First-principles data

We ran TPSS on wolframite indium niobate and found that its theoretical band gap Eg is 3.40 eV.

When Zr3O2S (P63/mmc) is calculated with DFT-PBEsol, the volume is 13.5 Å^3/atom.